Computed values

orthorhombic Sr2SnO4 [#64], Cd_{Sn} defect, 1 in 4; vdW-DF-C09; energy of substitution: 4.8 eV
rhombohedral YNi2Ga [#166]; rev-vdW-DF2; average DOS within approximately ±0.2 eV of the Fermi level: 0.612 states/eV per atom; Fermi-surface average of v_F: 4.834 10⁵ m/s